DFT results

Q: What does DFT-HSE06 give for tricopper germanide (space group P63/mmc, No. 194)?
A: The density of states within about 0.2 eV of the Fermi level is 0.216 states/eV per atom.

Task: estimate the r²SCAN+D3(BJ) result for a sheet of niobium disulphide (space group P-6m2, No. 187) (1L).
Answer: density of states within about 0.2 eV of the Fermi level 0.931 states/eV per atom

Q: What does r²SCAN-L give for Co2Ag2Cu3 (space group C2/m, No. 12)?
A: The density of states within about 0.2 eV of the Fermi level is 0.663 states/eV per atom, the spin polarisation near the Fermi level is -56.57 % and the largest spin moment on one atom is 1.695 μB.

Q: What does DFT-r2SCAN give for a (110) film of Li2CdSb (roughly 7 Å in thickness, outermost Cd sites occupied by Mg)?
A: The density of states within about 0.2 eV of the Fermi level is 0.337 states/eV per atom.